- Sc4PN2 (Cmcm): r2SCAN modulus of rigidity (G) 98.6 GPa, E 241 GPa, Poisson's coefficient ν 0.22, density 3.90 g/cm3, K 144 GPa, universal anisotropy index (5G_V/GR + KV/KR − 6) 0.10
- YNiSiN (P4/nmm): r2SCAN modulus of rigidity (G) 85.2 GPa, E 218 GPa, Poisson's coefficient ν 0.28, density 5.82 g/cm3, K 160 GPa, universal anisotropy index (5G_V/GR + KV/KR − 6) 0.37
- Zr2PtGa2 (P4/mbm): r2SCAN modulus of rigidity (G) 75.8 GPa, E 195 GPa, Poisson's coefficient ν 0.29, density 9.63 g/cm3, K 150 GPa, universal anisotropy index (5G_V/GR + KV/KR − 6) 1.2
- Sc3CoNi (Pmmn): r2SCAN modulus of rigidity (G) 31.8 GPa, E 85.5 GPa, Poisson's coefficient ν 0.34, density 4.74 g/cm3, K 90.2 GPa, universal anisotropy index (5G_V/GR + KV/KR − 6) 0.85